Formula	Space group	Case	Functional	Result
TlPaO3	Pm-3m	-	DFT (r2SCAN)	formation enthalpy -2.95 eV per atom
NaLaTa2O7 (sodium lanthanum tantalum oxide)	I-4m2	-	DFT (r2SCAN)	incompressibility 92 GPa
Ni5InAs (nickel indium arsenide)	P4/mmm	-	DFT (r2SCAN)	formation enthalpy -0.17 eV per atom
Er-Fe-Co compound ErFe2Co3	Cmmm	-	DFT (r2SCAN)	D_calc 8.95 g/cm³; ΔE vs. competing phases 81 meV/atom; total DOS at the Fermi energy 0.56 per eV per atom
Ag2Al2Te3Se	C2	-	DFT (r2SCAN)	incompressibility 49 GPa
Li2FeSiO4	Pmn2_1	-	r²SCAN+U	incompressibility 98 GPa
ZnBeSi2N4	I-4	(110)-oriented surface	DFT (r2SCAN)	surface energy per unit area 2.43 J m-2
ordered AgI1.5Cl0.5	P-1	-	AMSET (on r²SCAN's bands)	electron mobility in the cell 13.5 cm²/(V s); hole drift mobility in the PV cell 2.4 cm²/(V s)